First-principles data

r²SCAN+U run on MnSb2O6Se (space group C2/c) finished: shortest O–Se bond length = 1.68 angstrom, shortest Sb–O bond length = 2.01 angstrom, shortest Mn–O bond length = 2.05 angstrom
r2SCAN meta-GGA run on Pd9InSn2 (space group No. 123) finished: shortest Pd–Sn bond length = 2.81 angstrom, d_NN(Pd–Pd) = 2.82 angstrom, shortest Pd–In bond length = 2.83 angstrom
r2SCAN meta-GGA run on Lu3Ge4 (space group No. 63) finished: d_NN(Ge–Ge) = 2.58 angstrom, shortest Lu–Ge bond length = 2.81 angstrom
r2SCAN meta-GGA run on Ca3Au7Si4 (space group No. 44) finished: shortest Au–Si bond length = 2.45 angstrom, d_NN(Si–Si) = 2.47 angstrom, d_NN(Au–Au) = 2.76 angstrom, shortest Ca–Au bond length = 2.99 angstrom, shortest Ca–Si bond length = 3.06 angstrom
r²SCAN+rVV10 run on SnGeSe3 (space group No. 14) finished: shortest Ge–Se bond length = 2.34 angstrom, shortest Sn–Se bond length = 2.78 angstrom
r2SCAN meta-GGA run on Zn3In5 (space group No. 2) finished: d_NN(Zn–Zn) = 2.51 angstrom, shortest Zn–In bond length = 2.77 angstrom
r2SCAN meta-GGA run on VWCr (space group No. 107) finished: shortest V–Cr bond length = 2.55 angstrom, shortest W–Cr bond length = 2.58 angstrom
r²SCAN+U run on BaW2O6 (space group No. 12) finished: shortest W–O bond length = 1.89 angstrom, shortest Ba–O bond length = 2.71 angstrom
r2SCAN meta-GGA run on Nb3Mn8Zn (space group No. 8) finished: d_NN(Mn–Mn) = 2.39 angstrom, shortest Nb–Mn bond length = 2.78 angstrom, shortest Mn–Zn bond length = 2.79 angstrom
r2SCAN meta-GGA run on TaBe12 (space group No. 139) finished: d_NN(Be–Be) = 2.10 angstrom, shortest Ta–Be bond length = 2.57 angstrom
r2SCAN meta-GGA run on YRhIn4Ga (space group P4/mmm) finished: shortest Rh–In bond length = 2.73 angstrom, shortest In–Ga bond length = 3.17 angstrom, shortest Y–In bond length = 3.17 angstrom
r2SCAN meta-GGA run on La3CuSn2 (space group No. 62) finished: shortest Cu–Sn bond length = 2.73 angstrom, shortest La–Cu bond length = 3.16 angstrom, shortest La–Sn bond length = 3.30 angstrom
r2SCAN meta-GGA run on Y5IrZn4 (space group No. 123) finished: shortest Y–Ir bond length = 2.98 angstrom, shortest Y–Zn bond length = 3.05 angstrom
r2SCAN meta-GGA run on Ru4Rh2Pt3 (space group No. 12) finished: d_NN(Ru–Ru) = 2.58 angstrom, shortest Ru–Rh bond length = 2.61 angstrom, d_NN(Pt–Pt) = 2.71 angstrom
r2SCAN meta-GGA run on CoSbSe (space group No. 198) finished: shortest Co–Se bond length = 2.45 angstrom, shortest Co–Sb bond length = 2.53 angstrom
r2SCAN meta-GGA run on In8Sn3 (space group No. 12) finished: d_NN(In–In) = 3.14 angstrom, shortest In–Sn bond length = 3.16 angstrom
r2SCAN meta-GGA run on Sc4HfCo5 (space group P4/mmm) finished: shortest Hf–Co bond length = 2.69 angstrom, shortest Sc–Co bond length = 2.70 angstrom
r2SCAN meta-GGA run on Y6ZnSe2S3 (space group No. 12) finished: shortest Y–S bond length = 2.79 angstrom, shortest Y–Zn bond length = 2.80 angstrom, shortest Y–Se bond length = 2.88 angstrom
r²SCAN+rVV10 run on BaAg2SiTeSe3 (space group No. 8) finished: shortest Si–Se bond length = 2.27 angstrom, shortest Si–Te bond length = 2.51 angstrom, shortest Ag–Se bond length = 2.67 angstrom, shortest Ba–Se bond length = 3.39 angstrom
r2SCAN meta-GGA run on Ag6SnSb (space group No. 25) finished: d_NN(Ag–Ag) = 2.93 angstrom, shortest Ag–Sn bond length = 2.97 angstrom, shortest Ag–Sb bond length = 2.99 angstrom
r2SCAN meta-GGA run on La2UPuN6 (space group No. 14) finished: shortest Pu–N bond length = 1.94 angstrom, shortest U–N bond length = 2.08 angstrom, shortest La–N bond length = 2.46 angstrom
r2SCAN meta-GGA run on MgZn (space group No. 63) finished: d_NN(Zn–Zn) = 2.57 angstrom, shortest Mg–Zn bond length = 2.82 angstrom
r²SCAN+rVV10 run on C8H10N2O4 (space group No. 2) finished: shortest H–O bond length = 0.98 angstrom, shortest H–N bond length = 1.02 angstrom, shortest C–H bond length = 1.08 angstrom, shortest C–O bond length = 1.22 angstrom, shortest C–N bond length = 1.32 angstrom, d_NN(C–C) = 1.38 angstrom
r2SCAN meta-GGA run on Sr4F9 (space group No. 139) finished: shortest Sr–F bond length = 2.51 angstrom, d_NN(F–F) = 2.59 angstrom